## orthorhombic VOF (vanadium(III) oxyfluoride) in No. 62
DFT (r2SCAN) results
largest spin moment on one atom: 1.701 μB